When Zn2CdHg2Se2Te3 (P1) (P1 order with 59% unlike pairs) is calculated with DFT-r2SCAN, the electron effective mass m* is 0.05 m_0. When beta-TaNO (P21/c) is calculated with DFT-r2SCAN, the electron effective mass m* is 0.89 m_0.